Computed values

[r²SCAN] Y₂GeP (010) surface (space group Cmcm): surface energy = 1.0 J/m²
[r²SCAN+rVV10] hafnium tin oxide (Hf₃SnO₈) (space group Immm): formation energy = -3.3 eV per atom